According to hybrid DFT (HSE06), interstitial H near the interface of Al2O3 on cation-terminated In0.5Ga0.5As(001) (5.1 Å into the amorphous Al2O3 from interface 1, the upper cation-terminated (001) face of In0.5Ga0.5As against Al2O3, bonded to 1 O at charge +1, bonded to 2 Al at charge -1) (remark: one site in one model; one charge is only metastable; includes a wider rearrangement of the stack; this method missed its lab check) has a +1/-1 trap level above the In0.5Ga0.5As valence band edge of 2.19 eV, an E_c − E(+1/-1), In0.5Ga0.5As of -1.67 eV, a (+1/-1) charge transition level above the a-Al2O3 VBM of 4.33 eV and an E_C − E_t (+1/-1, a-Al2O3) of 1.11 eV.